Simulation summary

DFT-r2SCAN predicts that an O atom (bonded to 1 In, 1 Ga and 1 Zn; 3.22 Å from the defect) at interstitial H (charge -1; as H on metal; nearest metals Zn at 1.6 Å, Zn at 1.7 Å, Zn at 2.5 Å, Zn at 2.9 Å and Zn at 3.1 Å) in a-InGaZnO4 at a low density of 5.53 g/cm³ (remark: such values missed their lab check; a learned potential made the glass; usually not the lowest form at this charge; includes a lasting rearrangement of the glass) has a ¹⁷O quadrupolar coupling constant C_Q of 5.01 MHz and a quadrupolar asymmetry parameter ηQ of 0.48.